Crystal, Symmetry, Case, Theory, Remark, Energy relative to the P1 order with 71% unlike pairs [meV/atom]
GaAlSTeSe, P1, P1 order with 43% unlike pairs, r2SCAN+D3(BJ), doubtful: it includes the strain energy of another functional's geometry, 5.389